Within LDA+U, orthorhombic Ga$_{2}$OTeI$_{2}$ (space group #25) is found to have a density of states within about 0.2 eV of the Fermi level of 0.153 states/eV per atom.
Within DFT (PBEsol), trigonal copper antimony disulfide (CuSbS$_{2}$) (space group #156) is found to have a density of states within about 0.2 eV of the Fermi level of 0.615 states/eV per atom and a mean Fermi velocity of 3.864 10⁵ m/s.
orthorhombic PtPdSi$_{2}$ (space group #31) ([100] axis strained uniaxially by -3%) was studied in DFT (PBEsol), where its density of states within about 0.2 eV of the Fermi level equals 0.238 states/eV per atom, its energy relative to the unstrained cell equals 5.529 meV/atom and its uniaxial stress, positive in tension equals -3.780 GPa.
hexagonal IrPdGe (space group #194) was studied in DFT (PBEsol), where its density of states within about 0.2 eV of the Fermi level equals 0.542 states/eV per atom.